Calculated properties

Within PBE, NaCrP2S6 [P2/c] is found to have an average volume per atom of 24.8 Å3/atom.
Within r²SCAN+rVV10, AgPtAsS2 [Cmc21] is found to have an E_f of -0.37 eV atom⁻¹.